Simulation summary

crystal & symmetry & system & theory & surface energy σ [J/m²] \\
\hline
Fe5B3 & I4/mcm & (105) surface & r2SCAN & 2.79 \\
CoAlSi & Pnma & (010) surface, no spin & r2SCAN & 1.77 \\